Computed values

According to DFT-PBEsol, Zr2CN (R-3m) has an average DOS within approximately ±0.4 eV of the Fermi level of 0.255 states/eV per atom.

According to RPBE, PbGa19Pd4 (P4/m) (remark: doubtful) has an average DOS within approximately ±0.4 eV of the Fermi level of 0.257 states/eV per atom.

At the DFT-PBE level, CaCu5-type Ni5La shows an average DOS within approximately ±0.4 eV of the Fermi level of 1.031 states/eV per atom, a spin polarisation near the Fermi level of -34.58 % and a maximum atom-resolved spin moment of 0.341 μ_B.

At the rev-vdW-DF2 level, Pt3SnS2Se6 (P2/m) shows an average DOS within approximately ±0.4 eV of the Fermi level of 0.143 states/eV per atom.

At the DFT-r2SCAN level, a Zn(Al) center (site 2 of 2) in D022 Al3Nb (I4/mmm) (site fraction 1/27) (remark: doubtful) shows an average DOS within approximately ±0.4 eV of the Fermi level of 0.177 states/eV per atom.

At the DFT-PBEsol level, an O(N) center in δ-WN (P-6m2) (site fraction 1/18) shows an average DOS within approximately ±0.4 eV of the Fermi level of 0.455 states/eV per atom.

At the DFT-PBEsol level, a Mn(V) center in VFe2N3 (P3m1) (site fraction 1/4) shows an average DOS within approximately ±0.4 eV of the Fermi level of 0.716 states/eV per atom, a spin polarisation near the Fermi level of -3.86 % and a maximum atom-resolved spin moment of 1.333 μ_B.

According to SCAN, W4Nb (I4/mmm) has an average DOS within approximately ±0.4 eV of the Fermi level of 0.380 states/eV per atom.

According to DFT-r2SCAN, a neutral H interstitial in WTiIr2O8 (Immm) (24-atom cell) has an average DOS within approximately ±0.4 eV of the Fermi level of 0.227 states/eV per atom.

At the DFT-r2SCAN level, a neutral Ga(Li) center (next to 7 Ga and 7 Li) in Ga2Li3 (R-3m) (35-atom supercell) shows an average DOS within approximately ±0.4 eV of the Fermi level of 0.180 states/eV per atom.

According to PW91, MAX-phase GaNb2C has an average DOS within approximately ±0.4 eV of the Fermi level of 0.414 states/eV per atom.

According to DFT-PBE, L10 PdNi has an average DOS within approximately ±0.4 eV of the Fermi level of 1.488 states/eV per atom, a spin polarisation near the Fermi level of -55.52 % and a maximum atom-resolved spin moment of 0.775 μ_B.

At the DFT-PBEsol level, AlNaGe (P4/nmm) shows an average DOS within approximately ±0.4 eV of the Fermi level of 0.160 states/eV per atom.

According to r2SCAN+SOC, LaCe7 (Fm-3m) has an average DOS within approximately ±0.4 eV of the Fermi level of 2.395 states/eV per atom and a mixing energy relative to Ce and La in the Fm-3m structure of 43.29 meV per atom.

According to DFT-PBE, Ag substituting for Ni in NiCuAl3 (P3m1) (1 in 6) has an average DOS within approximately ±0.4 eV of the Fermi level of 0.222 states/eV per atom.

According to rSCAN, CaN2 (I4/mmm) has an average DOS within approximately ±0.4 eV of the Fermi level of 0.454 states/eV per atom.